Computed values

- SiO2 on biaxially strained Si0.75Ge0.25(110) (in-plane lattice constant of Si), Si dangling bond (backed by three Si, a centre of the Pb family) near the interface, 0.7 Å into the Si0.75Ge0.25 from interface 2, total charge 0, reaction: Si-H + H2O → Si-OH + H2: HISS (remark: one path at one site in one model; the bonds that change differ from those named; not checked against measurements) energy of the transition state with respect to a lone neutral passivated site and a free H2O molecule 2.03 eV